r2SCAN ΔSCF run on amorphous InGaZnO4 of low density (5.24 g/cm³), O atom (neighbours Ga at 1.82 Å (which has 4 O), Zn at 1.94 Å (3 O), Zn at 1.96 Å (4 O); 2.62 Å from the defect) at interstitial H (charge -1; as H on metal; nearest metals Zn at 1.7 Å, Zn at 1.8 Å, Zn at 2.9 Å, In at 3.0 Å and Ga at 3.6 Å) (remark: not checked against measurements; a learned potential made the glass; usually not the lowest form at this charge; includes a lasting rearrangement of the glass; without the cell's charged background, about 0.2 eV higher per unit of positive charge) finished: O 1s core-level binding energy shift relative to the O average in the defect-free film = -0.70 eV
PBE0-D3(BJ)//ωB97X-D3(BJ) run on intermediate of the gas-phase ligand exchange Rh(cod)Cp + AlH3 → RhH(cod) + AlH2Cp, singlet, with both the old and the new bonds; cod: 1,5-cyclooctadiene (remark: not checked against measurements) finished: relative enthalpy at 298 K (vs. separated reactants) = -66.3 kJ/mol
ωB97M-V//ωB97X-D3(BJ) run on ion-pair production in the gas phase (e + MoBr(CO)4 → CO⁺ + MoBr(CO)3⁻ + e) (remark: not checked against measurements) finished: thermochemical threshold at 0 K = 11.94 eV
r2SCAN-D4//ωB97X-D3(BJ) run on gas-phase dissociative electron attachment e⁻ + AsHEt → AsH + C2H5⁻ (remark: not checked against measurements) finished: thermochemical threshold at 0 K = 2.68 eV
r2SCAN with semicore states run on a-InGaO (In:Ga = 1:5), Ga atom (bonded to 6 O at 1.88 to 2.07 Å), quenched, defect-free, sample ID 1 (remark: such values missed their lab check; a learned potential made the glass) finished: gallium-71 quadrupolar coupling C_Q = -10.4 MHz
harmonic transition-state theory on RPBE//rev-vdW-DF2 run on bond scission H2O(a) → OH(a) + H(a) on Ru(0001) with an ethylbenzene adlayer of 1.3 molecules/nm², 1.59 nm² cell, PhEt: ethylbenzene (remark: any barrier to entering the layer is left out) finished: log10 of the unblocked reaction probability per gas-surface encounter at 300 °C (no blocking by the layer) = -7.1
binary-encounter-Bethe (BEB) theory on Hartree-Fock orbitals with an ωB97M-V threshold run on gaseous AlHF2, name: difluorohydridoaluminium (remark: not checked against measurements) finished: total cross section for ionization by electron impact at 200 eV = 3.96 Å², total cross section for ionization by electron impact at 500 eV = 2.54 Å², total cross section for ionization by electron impact at 1000 eV = 1.60 Å²
harmonic transition-state theory on optB88-vdW//rev-vdW-DF2 run on reaction Cu(C2H4)* → Cu* + C2H4* on Al-terminated θ-CuAl2(001) (remark: the same calculation in rev-vdW-DF2 missed its lab check on barriers) finished: log₁₀ of the forward rate constant kf (s⁻¹) at 200 °C = 10.9, log₁₀ of the forward rate constant kf (s⁻¹) at 300 °C = 11.0, log₁₀ of the forward rate constant kf (s⁻¹) at 400 °C = 11.1
r2SCAN molecular dynamics run on (0001) plane of graphite, one impact of a neutral 5 eV Ar atom, incidence angle 45° from the surface normal, impact parameters 1.90 and 0.92 Å to two top-layer C atoms, slab at 0 K, depth measured from the topmost host atom, positive inward (remark: one trajectory, not a mean) finished: projectile depth after 1.3 fs = -3.41 angstrom, projectile depth after 15.6 fs = -2.91 angstrom, projectile depth after 28.6 fs = -2.49 angstrom, projectile depth after 44.2 fs = -2.12 angstrom, projectile depth after 46.8 fs = -2.08 angstrom, projectile depth after 62.4 fs = -2.03 angstrom
PBE0-D3(BJ) run on gas-phase reaction BiCl2(NiPr2) → BiCl2 + NiPr2 (remark: not checked against measurements) finished: DH_298 (bond dissociation enthalpy) = 175.5 kJ/mol, entropy change of the reaction at 298 K and 1 bar = 191 J/(mol K)
r2SCAN+rVV10 run on bare Cu(111), reaction RuCp2 → C10H9Ru* + H* (by C-H scission; RuCp2 = bis(cyclopentadienyl)ruthenium) at a full inhibitor layer of 3-hexyne (bound by hexyne → C6H9* + ½ H2; 2.7 per nm²), less one molecule per cell,, 1.48 nm² cell (remark: an unconfirmed saddle; the inhibitors move aside, over an unknown barrier) finished: Bader atomic charge of the Cu atom taking part in the reaction, at the transition state = 0.19 e, Bader atomic charge of the C atom taking part in the reaction, at the transition state = -0.28 e, Bader atomic charge of the H atom taking part in the reaction, at the transition state = -0.09 e
optB88-vdW//r2SCAN+rVV10 run on beta-Si3N4 (0001) with 6.0 OH and 6.0 NH groups per nm², reaction N-H* + Mo(NMe2)4 → N-Mo(NMe2)3* + HNMe2 (Mo(NMe2)4 = tetrakis(dimethylamido)molybdenum), lateral cell area: 1.50 nm² (remark: not checked against measurements; other bonds change too; the product isn't quite the equation's; the slab has a lower form) finished: reaction energy between isolated reactants and isolated products = -0.18 eV
HSE06 ΔSCF on r2SCAN geometries run on ZrSiO4 (space group I4_1/amd), point defect V_Si, charge -4, atom: O with 2 Zr at 1.90 to 2.01 Å, 1.8 Å from the defect (remark: such values missed their lab check) finished: O 1s core-level shift relative to the perfect crystal = -3.37 eV
r2SCAN-D4//PBE0-D3(BJ) run on gas-phase reaction TiEtCl3 → TiHCl3 + C2H4 (remark: not checked against measurements; the saddle lies below the separated products) finished: single-step barrier height in enthalpy at 298 K = 143.4 kJ/mol
optB88-vdW//rev-vdW-DF2 run on BF2* dissociation to BF* + F* at the (111) surface of iridium (remark: not checked against measurements) finished: reaction energy at infinite separation of the adsorbed species = 0.74 eV
ωB97M-V//r2SCAN+rVV10 run on amorphous HfO2 surface with an OH density of 6.7 nm⁻², reaction PH2(tBu) → C4H10P* + H* (by P-H scission, with the H going to the surface's O; PH2(tBu) = (tert-butyl)phosphine), lateral cell area: 1.19 nm² (remark: r2SCAN+rVV10 missed its lab check on barriers; one patch of a glass that a learned potential made; other bonds change too) finished: ETS − EIS, with the adsorbed state as initial state (IS) = 1.29 eV, ETS − E(separated reactants) = 0.22 eV
ωB97M-V/SMD//B3LYP-D4 run on Si-O bond breaking by HF(aq) in a cluster model of HSQ (SiH2(OSiH3)-OSiH3), 1 M etchant, 3 more waters treated explicitly, associative channel (remark: this method missed its lab check) finished: gas-phase electronic component of the free-energy barrier at 25 °C = 37.8 kJ/mol, implicit solvation contribution to the free energy barrier at 25 °C = -45.5 kJ/mol, ZPE part of the Gibbs barrier (25 °C) = 3.2 kJ/mol, ΔH‡_thermal (25 °C, excl. ZPE) = -2.4 kJ/mol, −TΔ‡S (25 °C) = 57.9 kJ/mol
r2SCAN + T-matrix and Boltzmann transport run on rutile SnO2 (space group P42/mnm), As on Sn's site, charge +1, no free-carrier scattering, averaged over directions (remark: this method missed its lab check on dopants that give free carriers; the defect's scattering is probably a little low) finished: lattice contribution to the thermal conductivity at 300 K with 1 × 10¹⁷ defects per cm³ = 47.1 W/m·K, κph (T = 300 K, n_def = 1 × 10¹⁸ cm⁻³) = 47.0 W/m·K, lattice heat conductivity for 1 × 10¹⁹ defects per cubic centimeter at 300 K = 46.3 W/m·K, lattice thermal conductivity at 300 K for a defect concentration of 1 × 10²⁰ cm⁻³ = 40.3 W/m·K, κL at 300 K with 1 × 10²¹ defects/cm³ = 23.9 W/m·K
RPBE run on S substituting for Mo at the coincidence interface of tetragonal MoSi2(110) with Si-terminated 3C-SiC(111), 1 solute per 0.71 nm², 4:9 surface unit cell match, twist angle 0.1°, SiC strain -2% and -2.3% (remark: the same calculation in r2SCAN missed its lab check; an idealized interface, with no sites tried inside the SiC; includes a transfer of charge that parted faces wouldn't have) finished: Rice-Wang change in work of separation per solute atom, solute on the SiC fracture surface (negative if embrittling) = -2.90 eV
DD-PBE0 run on oxygen vacancy in 3:1:1 amorphous In-Ga-Zn oxide (In:Ga:Zn cation ratio), simulation cell of 168 atoms, sample ID 8 (remark: a learned potential made the glass; not checked against measurements) finished: EC − ε(+2/0) with each charge state at its lowest-energy site = -0.35 eV
ωB97M-V/SMD//B3LYP-D4 run on the aqueous reaction H2O + SiH3Br → HBr + SiH3(OH), undissociated molecules at 1 mol/L in pure water, no explicit solvent (remark: checked against only a few measurements) finished: ΔrG(25 °C) = 4.6 kJ/mol, electronic reaction energy = 18.6 kJ/mol
ωB97M-V/C-PCM//B3LYP-D4 run on NH3-aided reaction of liquid water with Si(SiH3)3-Br (a cluster model of silicon after a halogen etch) that breaks the Si-Br bond, 3 more waters included explicitly, 1 mol dm⁻³ etchant, proceeds directly with no adduct (remark: this method missed its lab check; the change with temperature is unreliable; rough, as its top isn't a saddle) finished: log10 of the reaction rate per bond in 1/s from the Eyring equation at 80 °C with 1 M etchant = 6.6
TASK on r2SCAN geometries run on Bi-doped 3C-SiC (F-43m) with 6.25% of the Si sites substituted (3.0×10²¹ cm⁻³), periodically repeated neutral dopants, lattice constants fixed at the undoped r2SCAN values, no SOC (remark: not checked against measurements) finished: number of delocalised electrons contributed per dopant = 1
r²SCAN run on wurtzite ZnO with Cd on 25% of the cation sites, (0001) film at -2% biaxial strain, one quasi-random Zn36Cd12O48 cell, single domain (remark: not checked against measurements) finished: piezoelectric coefficient e33 = 1.13 C/m², piezoelectric coefficient e31 = -0.79 C/m², piezoelectric coefficient e15 = -0.61 C/m², piezoelectric modulus e31,f of a laterally clamped film = -1.38 C/m²
scalar-relativistic r2SCAN run on an isolated pair of neutral C and Re atoms, lowest electronic state found, positive if the Re end is positive finished: net electric dipole at a pair distance of 0.2 Å = -0.97 D, net electric dipole at a pair distance of 0.25 Å = -1.28 D, net electric dipole at a pair distance of 0.3 Å = -1.71 D, net electric dipole at a pair distance of 0.35 Å = -1.99 D, net electric dipole at a pair distance of 0.4 Å = -1.88 D, net electric dipole at a pair distance of 0.45 Å = -1.68 D
r2SCAN-D4/SMD//B3LYP-D4 with no outer waters run on complexation reaction [NbO(OH)3(H2O)2] + H2O2 ⇌ [NbO(O2)(OH)(H2O)3] + H2O in aqueous medium, ligand, in any protonation state: peroxide (remark: not checked against measurements, and ωB97M-V/SMD's mean absolute error on binding constants is 8.1 log units) finished: decimal logarithm of the equilibrium constant K at 25 °C = 4.6
r2SCAN on PBEsol geometries run on amorphous Ta30Ti45N25 (a-Ta30Ti45N25), from a melt-quench simulation (remark: one sample is partly crystalline; a learned potential made the glass) finished: density of states at the Fermi level = 0.65 states/(eV atom)
r2SCAN ΔSCF on r2SCAN+rVV10 geometries run on bare RuAl(110), surface Ru atom (bonded to H, 6 Al and 4 Ru; level with the adsorbate-free surface's top heavy atom; one of 2 alike) beside reacted SiH3 (split into SiH (on Ru) and 2 × H (on Ru)), coverage 1.00 per nm² (remark: its lab check passed, but had no case like this; other products may be lower) finished: Ru 3d5/2 core-level shift with respect to the substrate line = -0.04 eV, initial-state contribution to the substrate-referenced ruthenium 3d5/2 binding-energy shift = 0.06 eV, core-hole screening contribution to the Ru 3d5/2 BE shift relative to the substrate signal = -0.10 eV
ωB97M-V//ωB97X-D3(BJ) run on gas-phase dissociative electron attachment e⁻ + SnMe3(CH2Ph) → SnMe2(CH2Ph)⁻ + CH3 (remark: not checked against measurements) finished: thermochemical threshold at 0 K = 1.12 eV
PBE0-D3(BJ)/SMD//B3LYP-D4 with no outer waters run on [Fe(H2O)6]³⁺(aq) + C6H5O⁻(aq) ⇌ [Fe(C6H5O)(H2O)5]²⁺(aq) + H2O, ligand, in any protonation state: phenolate (remark: the same calculation in ωB97M-V/SMD missed its lab check; the method's mean absolute error on like measurements is 8.8 log units; a ligand is largely a radical, so the oxidation state is only formal) finished: base-10 logarithm of the binding constant K at 25 °C = 25.1
ωB97M-V/SMD//B3LYP-D4 run on the second transition state in the aqueous cleavage of the B-N bond of B(NH2)(OH)-NHB(NH2)2 (a cluster model of boron nitride) by OH⁻, 3 further explicit waters, etchant at 1 mol/L, associative path; at this point: H transfer finished: WBI of the B–N bond to the leaving group = 0.66, IAO partial charge of the central B = 0.81 e, q_IAO(leaving N) = -0.80 e
HSE06 ΔSCF on r2SCAN geometries run on α-quartz SiO2 (space group P3_221), Al_Si-C_Si pair, charge -1, atom: Al with 4 O at 1.73 to 1.77 Å, part of the defect (remark: such values missed their lab check, which had only other elements) finished: Al 2p XPS chemical shift vs. Al on the Si site (q = -1) = 0.45 eV